compound; space group; system; functional; remark; surface energy σ [J/m2]
HoAu3(NO2)4(NO3)16; P-1; (1-10) surface; r²SCAN+rVV10; perhaps lowered by a distortion; 0.24